Simulation summary

* CsKRb2Li4Te4 (I4mm), ε_biax = -1.5% in the (001) plane: DFT-r2SCAN volume 32.3 Å³ per atom